Calculated properties

At the DD-PBE0 on HSE06 geometries level, a native O interstitial complexed with a native O interstitial in hexagonal lanthana in #164 (charge -1, spin 1/2, about C1 symmetry) (remark: this charge is never the stable one) shows a summed spin population Σρ(La) of -0.01 electrons and a summed spin population Σρ(O) of 1.01 electrons.